At the OFR2 level, monoclinic PdBaO3 in C2/m shows an energy per atom referenced to the P63mc structure of -0.62 meV atom⁻¹.